Simulation summary

At the PBE level, ordered Zr$_{0.5}$Ti$_{0.5}$Ge (R$\bar{3}$m) (+1.6% strain applied along the [0001] axis) shows an average lateral strain of -0.673 %.